compound	space group	system	functional	computed E_gap [eV]	measured
Li₉NSe₃	Pm3̄m, cubic	keeping the Li₉NS₃ lattice	HSE06	3.18	-
Ca₂IrRhN₂	Pmmm, orthorhombic	-	optB88-vdW	0.00	-
BaMg₂O₃	Immm, orthorhombic	+0.8% (100) biaxial strain	PBE0	5.43	-
Be3CdZn2Se6	P3m1	-	OFR2	1.55	-
Hf₃Te₂	I4/mmm, tetragonal	+1.5% strain applied along the [100] axis	rVV10	0.00	-
Nb₂O₅ (niobium(V) oxide)	C2/m, monoclinic	-0.8% strain applied along the [100] axis	DD-r2SCANH	5.08	Nb2O5 (phase not stated): band gap = 3.4 eV (n-type)
ordered Mg₀.₂₅Hg₀.₇₅S₀.₅Te₀.₅	Amm2, orthorhombic	-	r2SCANh	0.58	-
NiFe₂ZnN	P4/mmm, tetragonal	-	r2SCAN+SOC	0.00	-